Calculations on ordered Mg0.5Zn0.5S (Pnma) with HISS yield a calculated minimum direct energy gap of 4.268 eV.
Calculations on a Cu_Au center in AuFe2Rh (P4/mmm) (1 in 8) with DFT-r2SCAN yield a density of states within about 0.4 eV of the Fermi energy of 0.633 states/eV per atom, a spin polarisation near the Fermi level of -60.54 %, a net magnetic moment of the simulation cell (spin only) of 57.73 Bohr magnetons and a largest local spin magnetic moment μ_spin of 3.272 Bohr magnetons.
With DFT-PBEsol, we obtain for Mg2Rh (P-62m) (remark: without LO-TO splitting) a highest phonon wavenumber at q = 0 (without LO–TO splitting) of 347 cm-1.
With vdW-DF-cx, we obtain for Al2Pd2Zn3 (C2/m) a ΔEf of -0.49 eV/atom.